Q: What does r2SCAN+rVV10 give for Ba₈Te₄Se₃S [R3̄m]?
A: The Ba–S nearest-neighbor distance is 3.29 Å, the Ba–Se nearest-neighbor distance is 3.32 Å and the Ba–Te nearest-neighbor distance is 3.46 Å.

Q: What does r2SCAN+rVV10 give for HgMnTe2 [R3m]?
A: The interband imaginary permittivity ε″ at 3 eV is 10 and the interband imaginary permittivity ε″ at 5 eV is 7.2.

Task: estimate the r2SCAN meta-GGA result for CaYPd4Ga2 [P-6m2].
Answer: interband imaginary permittivity ε″ at 0.5 eV 114, interband imaginary permittivity ε″ at 0.75 eV 39, interband imaginary permittivity ε″ at 1 eV 16, interband imaginary permittivity ε″ at 1.25 eV 9.2, interband imaginary permittivity ε″ at 1.5 eV 7.8 and interband imaginary permittivity ε″ at 2 eV 8.0

Task: estimate the r2SCAN meta-GGA result for Tm₅As₂O₁₀Cl [C2/m] (remark: 4f levels left out).
Answer: E_hull 0.0 meV atom⁻¹ and ρ 7.99 g/cm^3

Task: estimate the r2SCAN meta-GGA result for CrPd₃Pt₄ [I4/mmm].
Answer: bulk resistivity times mean free path along the axis where the product is largest 10.5 ×10⁻¹⁶ Ω m² and transport spin polarization 14 %

Task: estimate the r2SCAN+U result for TlCoGaF₆ [C2].
Answer: paramagnetic Curie–Weiss temperature -0.52 K

Q: What does r2SCAN+U+rVV10 give for Fe₂SnBr₈ [C2/m]?
A: The average Bader charge of Fe is 1.40 e, the average Bader charge of Sn is 1.24 e and the average Bader charge of Br is -0.50 e.

Task: estimate the r2SCAN+rVV10 result for PbY₂Br₂ [R3̄m].
Answer: energy offset between the first and second valence bands 0.00 eV

Task: estimate the r2SCAN meta-GGA result for Sm₇VO₄Se₈ [Pbam].
Answer: valence-band effective DOS at 300 K 5.6e+20 cm^-3, ΔE to next VB (same spin) 0.00 eV and depth of the opposite-spin valence-band top below the VBM 0.73 eV

Task: estimate the r2SCAN meta-GGA result for Sc₈Ge₃PSe₄ [R3̄m].
Answer: mean Bader atomic volume of scandium 11.3 Å³, mean Bader atomic volume of germanium 30.1 Å³, mean Bader atomic volume of phosphorus 28.7 Å³ and mean Bader atomic volume of selenium 29.9 Å³

Task: estimate the r2SCAN+rVV10 result for C₂₃H₂₄Cl₂CoN₅O₂P [P1].
Answer: me* at 8° from a 10 m0 and electron effective mass at 18° from the normal to the ac plane 28 m0

Task: estimate the r2SCAN+rVV10 result for FrNa₅As₂ [Immm].
Answer: hole effective mass along the a axis 0.53 m0, m*h,b 1.6 m0 and c-axis hole mass mh,c 11 m0

Q: What does r2SCAN meta-GGA give for LaCu4Al6 [P-6m2]?
A: The volume is 15.8 Å³ per atom.

Q: What does r2SCAN meta-GGA give for Au₄Si [Im3̄m]?
A: The N(EF) with SOC is 0.12 per eV per atom.

Task: estimate the r2SCAN with spin–orbit coupling result for C18H20Cd2N10O12 [P-1].
Answer: hole-band spin splitting 0.00 meV, k-linear spin-splitting coefficient of the valence band 0.00 eV Å, magnitude of the conduction-band spin splitting 0.00 meV and conduction band spin splitting parameter αc 0.00 eV Å

Q: What does r2SCAN+rVV10 shifted to the HSE06 gap give for Cs₂KSnBr₆ [I4/m]?
A: The ordinary refractive index at 589 nm is 1.91 and the c-axis refractive index at 589 nm is 1.87.

Task: estimate the r2SCAN+U result for K₄U₃Si₄O₁₇ [C2/m].
Answer: 3p-projected electron count per Si site in the occupied bands 0.9, occupied Si 3p band center relative to the valence band maximum -6.23 eV, 2p-projected electron count per O site in the occupied bands 4.9 and occupied O 2p band center relative to the valence band maximum -4.55 eV

Q: What does r2SCAN+rVV10 give for C₁₅H₁₄BrNO₂ [P1̄]?
A: The 2p-projected electron count per C site in the occupied bands is 2.8, the occupied C 2p band center relative to the valence band maximum is -5.20 eV, the 1s-projected electron count per H site in the occupied bands is 0.7, the occupied H 1s band center relative to the valence band maximum is -6.04 eV, the 2p-projected electron count per O site in the occupied bands is 4.4 and the occupied O 2p band center relative to the valence band maximum is -4.17 eV.

Task: estimate the r2SCAN meta-GGA result for the Mössbauer hyperfine parameters of 193Ir in Ba₄LaIr₃O₁₂ [C2/m].
Answer: site-averaged isomer shift δIS (rel. to Ir metal) -0.53 mm/s

Q: What does r2SCAN with spin–orbit coupling give for KBiMgI6 [P312]?
A: The r2SCAN band gap with spin-orbit coupling is 1.98 eV.

Task: estimate the r2SCAN meta-GGA result for LaGdCu₂O₂S₂ [P4mm].
Answer: electron band mass 0.52 m0

Task: estimate the HSE06 hybrid DFT result for AuPbSb [P63mc].
Answer: calculated VBM–CBM gap 0.00 eV

Task: estimate the r2SCAN+rVV10 result for C₃H₁₀I₃NO₃Pb [C2].
Answer: bulk modulus divided by modulus of rigidity 3.12, P-wave velocity VP 2.44 km s⁻¹, sound velocity vT (shear mode) 1.16 km s⁻¹, mean acoustic wave velocity 1.30 km s⁻¹, ΘD 156 K and κph,min 0.43 W/m·K

Q: What does r2SCAN+rVV10 give for Ge₃Te₄ [C2/m]?
A: The Ge 4s projected DOS at the Fermi level (states/eV per Ge atom) is 0.17, the Ge 4p projected DOS at the Fermi level (states/eV per Ge atom) is 0.092, the Te 5s projected DOS at the Fermi level (states/eV per Te atom) is 0.010 and the Te 5p projected DOS at the Fermi level (states/eV per Te atom) is 0.39.